Within r2SCAN, a Zn atom (bonded to 4 O; 3.33 Å from the defect) at interstitial H (charge -1; as a hydroxyl; nearest metals Ga at 2.4 Å, Zn at 2.6 Å, In at 2.8 Å, Ga at 3.1 Å and Zn at 3.3 Å) in InGaZnO₄ in the amorphous phase (remark: not checked against measurements; a learned potential made the glass; metals trap two of the electrons, and in HSE06 such forms are almost never as stable as charge +1; includes a lasting rearrangement of the glass; without the cell's charged background, about 0.2 eV higher per unit of positive charge; with the core hole its sign may differ) is found to have a Zn 1s binding energy shift in the initial-state approximation, relative to the Zn mean in the pristine film of 0.24 eV and a Zn 1s binding energy shift in the initial-state approximation, relative to the same atom without the defect of 0.14 eV.